* ZnRu15MnGe15 (R3): r2SCANh crystal density 10.02 g/cm3, energy relative to the most stable decomposition products 35 meV per atom